DFT results

* RhCo (space group R-3m), +3.6% biaxial strain in the (11-20) plane, other dimensions held: PW91 net magnetic moment 1.22 μB per atom